Calculated properties

bare Ru(0001) surface, reaction Hf(NEtMe)4 → Hf(NEtMe)3* + NEtMe* (Hf(NEtMe)4 = tetrakis(ethylmethylamido)hafnium) at a full inhibitor layer of 3-hexyne (bound by hexyne → C6H9* + ½ H2; 3.2 per nm²), 1.57 nm² cell, gas at 10 Pa by transition-state theory on r²SCAN+rVV10 (remark: not checked against measurements; from a constrained structure, not a true saddle; the inhibitors move aside, over an unknown barrier; with estimated vibrations) -> lg(A/s⁻¹) for the forward reaction of the adsorbed reactant, T = 250 °C 9.7, log10 of the surface reaction rate constant relative to the adsorbed state, k in s⁻¹, T = 250 °C -33.4
bare TiN(100) slab, reaction MoF6 → MoF5* + F* at a full inhibitor layer of butylphosphonic acid (bound by BuPO3H2 → PC4H10O3* + ½ H2; 5.6 per nm²), 1.78 nm² cell, gas at 10 Pa by transition-state theory on r²SCAN+rVV10 (remark: not checked against measurements; from a constrained structure, not a true saddle; its electronic state is in doubt; the adsorbed precursor is ionized, so this holds only at about one per cell; with estimated vibrations) -> lg(A/s⁻¹) for the forward reaction of the adsorbed reactant, T = 400 °C 10.8, log10 of the surface reaction rate constant relative to the adsorbed state, k in s⁻¹, T = 400 °C -34.8
a-SiO2 slab with 4.1 surface OH per nm², reaction [C2H3O2]* + MoOCl4 → Cl* + [C2H3O2]MoOCl3 at a full inhibitor layer of acetic acid (bound by AcOH + OH* → C2H3O2* + H2O; 3.4 per nm²), less one molecule per cell,, 1.45 nm² cell, gas at 10 Pa by transition-state theory on r²SCAN+rVV10 (remark: not checked against measurements; from a constrained structure, not a true saddle; one patch of a glass that a learned potential made; the slab has a lower form; with estimated vibrations) -> lg(A/s⁻¹) for the forward reaction of the adsorbed reactant, T = 400 °C 13.2, log10 of the surface reaction rate constant relative to the adsorbed state, k in s⁻¹, T = 400 °C -1.7